Crystal  Space group  System  Theory  Result
NiAl  R-3m, rhombohedral  -0.8% axial strain in the [1-100] direction  MEAM (force field)  strain-induced change in total energy 0.264 meV atom⁻¹; uniaxial stress σ (positive in tension) -0.842 GPa
Be2YNbSi2  P-3m1, trigonal  ε_biax = -2% in the (0001) plane  MACE-MPA-0 (machine-learned potential)  strain-induced change in total energy 10.95 meV atom⁻¹; average in-plane normal stress (+ tensile, − compressive) -6.022 GPa